First-principles data

At the r²SCAN with HSE06 band edges level, substitutional Y on the Ga site (YGa) in α-Ga2O3 [R-3c] (dopant-favourable growth limit, (Δμ_Y, Δμ_Ga) = (-5.18, -0.17) eV with respect to the elements) (remark: not checked against measurements) shows a charge-state +2 formation energy (EF at the VB maximum) of 1.29 eV, a charge-state 0 formation energy (EF at the VB maximum) of 1.90 eV and a midgap formation energy of 1.90 eV.
At the r²SCAN ΔSCF on HSE06 geometries level, a Si atom (bonded to 1 H at 1.62 Å, 2 O at 1.70 Å and 2 Si at 2.36 to 2.42 Å; bonded to the added H; 0.6 Å into the Si from the interface) at interstitial H (charge -1; 1.4 Å into the Si from the interface) in a stack of Si(001)–Si4O5N2 interface (remark: atoms' shifts narrowly missed their lab check; one small model of the interface; the frozen core made Si's shifts 12% too large in test molecules) shows a change in the same atom's Si 2p binding energy on introducing the defect of -1.14 eV.
At the ωB97M(2)//PBE0-D3(BJ) level, the gas-phase reaction AlMe2(nPr) → AlHMe2 + propene (remark: not checked against measurements) shows a heat of reaction at 298 K (ΔH, negative if exothermic) of 110.7 kJ/mol.
At the GGA-PBEsol level, F segregated at the Σ9 (221)[1-10] symmetric tilt grain boundary in fcc Cu (solute concentration at the boundary of 1 atom/0.77 nm²) (remark: only its sign in r2SCAN was checked against measurements) shows an effect of solute on work of separation, per solute atom, Rice-Wang (positive = cohesion-enhancing, negative = embrittling), without solute rearrangement to other surface sites of -1.51 eV.
According to B2GP-PLYP-D3(BJ)//ωB97X-D3(BJ), gaseous Ta(NEt)I3 (name: (ethylimido)triiodotantalum) (remark: not checked against measurements) has a vertical ionization energy of 9.09 eV, an IP_ad of 8.91 eV and an adiabatic electron affinity (AEA) of 1.45 eV.
According to RPBE//rev-vdW-DF2, NHNH_ads on tungsten (110) (remark: the same calculation in rev-vdW-DF2 missed its lab check on binding energies) has an adsorption free energy in the harmonic approximation at 200 °C and 10 Pa of -1.63 eV, an adsorption free energy in the harmonic approximation at 300 °C and 10 Pa of -1.36 eV and an adsorption free energy in the harmonic approximation at 400 °C and 10 Pa of -1.10 eV.
At the PBEsol on rescaled r²SCAN geometries level, an unsupported 0.57-nm-thick nanosheet with (110) faces, made of Al2Cu [I4/mcm] (5-layer slab, Al-terminated on both sides, outermost Al–Al interlayer spacing 1.35 Å before relaxation, ordered N adlayer on the top surface at 4.9 atoms/nm², transport along [001] at 300 K) (remark: not checked against measurements) shows a ballistic conductance per unit width at E − EF = -0.2 eV of 2.37 G₀/nm, a ballistic conductance per unit width at E − EF = -0.1 eV of 3.14 G₀/nm, a ballistic conductance per unit width at E − EF = +0.1 eV of 4.13 G₀/nm and a ballistic conductance per unit width at E − EF = +0.2 eV of 3.69 G₀/nm.
At the r²SCAN + Landauer transport level, the bcc Mo(110) / 7.1 Cl atoms per nm² / bcc W(110) junction (from bottom to top, strain no more than 0.3%, close-packed rows aligned) (remark: this method missed its lab check on sharp joins of pure metals; an idealized interface; a lower structure may exist) shows an area-normalized resistance of 1.90 fΩ m², a R̄ (incident from bottom Mo) of 70.7 %, an average reflection probability R for electrons incident from the upper W side of 58.0 % and a Landauer conductance per unit area of 0.3385 ×10¹⁵ S/m².
At the r²SCAN+rVV10 level, an inhibitor layer of aniline (bound by aniline + OH* → C6H6N* + H2O) on amorphous SiO2 surface bearing 4.1 OH groups per nm² (1.45 nm² slab cell, inhibitor loading 0.7 molecules/nm²) (remark: one patch of a glass that a learned potential made; the slab has a lower form; this layer may not form) shows a mean surface-adsorbate N-Si bond length of 1.71 Å, a mean Bader charge of the largest adsorbed fragment of a molecule of -0.77 e and a dipole moment change per cell with respect to the uninhibited surface (positive end outward = positive) of 0.16 e Å.
At the r²SCAN + spin-orbit coupling + Boltzmann transport with a constant mean free path level, Bi4La3Pt3 [I-43d] (r2SCAN-optimized geometry) (remark: the same calculation in r2SCAN missed its lab check; without dispersion, so weakly bound layers or chains may lie too far apart) shows a single-band carrier concentration at 295 K from the absolute value of the mean RH of 2.65 ×10²² cm⁻³ and a Hall mobility at 295 K divided by the mean free path in nm of 0.428 cm²/Vs.
According to r²SCAN+rVV10//rev-vdW-DF2, PO on the Si-terminated PtSi(011) surface (axes b < a < c) (remark: the same calculation in rev-vdW-DF2 missed its lab check) has a formation energy referenced to gas-phase H2O, PH3 and H2 of -1.34 eV.
According to B3LYP-D4/C-PCM, H3O⁺-assisted cleavage of the Si–O bond by HF in water for the SiF3-OSi(OH)3 cluster model of SiO2 (extra explicit H2O: 3, etchant: 1 mol/L, preassociated, mechanism: associative) (remark: this method missed its lab check) has a free-energy increase ΔG at 25 °C between the two states identified by ωB97M-V as setting the barrier of 29.7 kJ/mol.